{"formula": "face-centered cubic lanthanum metal", "case": "(001) surface plane, 10.2 Å thick film", "xc": "DFT-PBE", "E_vac − EF [eV]": 2.74, "lab value": "La (α, hexagonal, P63/mmc): work function = 3.5 eV"}
{"formula": "CrSi2", "sg": "I4/mmm", "case": "(110) surface, 10.8 Å film", "xc": "DFT-PBEsol", "remark": "doubtful", "E_vac − EF [eV]": 4.31, "lab value": "CrSi2 (P6222): work function = 3.7 eV"}
{"formula": "PdNiSi2", "sg": "P21/m", "case": "(001) surface plane, 5.8 Å thick film", "xc": "DFT (LDA)", "E_vac − EF [eV]": 4.66}
{"formula": "rhombohedral indium zinc sulfide", "case": "2D form, thickness of 2 layers", "xc": "r2SCAN+D3(BJ)", "remark": "doubtful", "E_vac − EF [eV]": 7.14}
{"formula": "zirconium mononitride (ZrN)", "sg": "P63/mmc", "case": "(10-10) surface plane, 11.1 Å thick film", "xc": "WC", "E_vac − EF [eV]": 2.61, "lab value": "ZrN (Fm-3m): work function = 3.9 eV"}
{"formula": "galena (lead sulphide)", "case": "(110) surface plane, 10.4 Å thick film", "xc": "DFT-PBEsol", "remark": "doubtful", "E_vac − EF [eV]": 4.34, "lab value": "PbS (Fm-3m): work function = 4.8 eV"}
{"formula": "CaCo2P2", "sg": "I4/mmm", "case": "(100) surface plane, 5.8 Å thick film", "xc": "revPBE", "E_vac − EF [eV]": 3.56}
{"formula": "zirconium(IV) sulfide (ZrS2)", "case": "neutral sulfur monovacancy in a sheet, 36-atom supercell", "xc": "DFT-PBE", "E_vac − EF [eV]": 5.16}